Simulation summary

a-InGaZnO$_4$ at a low density of 5.53 g/cm³, O atom (bonded to 3 In and 1 Zn; 3.24 Å from the defect) at interstitial H (charge -1; as a hydroxyl; nearest metals Zn at 2.4 Å, Zn at 2.5 Å, Zn at 2.7 Å, In at 3.2 Å and Ga at 3.3 Å)
functional: LAK on r²SCAN geometries
remark: such values missed their lab check; a learned potential made the glass; it may ionize in a larger cell; metals trap two of the electrons, and in HSE06 such forms are almost never as stable as charge +1; includes a lasting rearrangement of the glass
quadrupole coupling C_Q of ¹⁷O: -2.44 MHz